Crystal  Space group  System  Method  Result
RbTlS  R3m  -  DFT-r2SCAN  ε_s 9.4
NbMo  Fd-3m, cubic  using the VMo cell parameters  LAK  density of electronic states g(E) within roughly 0.2 eV on either side of the Fermi level 0.552 states/eV per atom; average band velocity magnitude at E_F 8.858 10⁵ m/s
V2HfWS8  Pmm2, orthorhombic  using the V2TiWS8 cell parameters  HSE06+D3(BJ)  calculated bandgap energy 0.00 eV
ScNi5Al4  P4/mmm  -  vdW-DF3-opt2  calculated bandgap energy 0.00 eV
LaPt2Si2  I4/mmm, tetragonal  -  HISS  mean atomic volume 18.1 Å3/atom
SnGe4  R3m  at 1.5 GPa  DFT-r2SCAN  lowest optical phonon frequency at Γ (imaginary shown as negative) 38.86 cm^-1
SrAlGaB2O7  R3, rhombohedral  +3% biaxial strain in (0001), no Poisson relaxation  DFT-HSE06  calculated smallest direct gap 5.883 eV; strain energy 18.46 meV atom⁻¹; mean in-plane normal stress in the tension-positive convention 6.524 GPa
CdZnO2  Pmn2_1, orthorhombic  -  DFT-r2SCAN  mean atomic volume 13.7 Å3/atom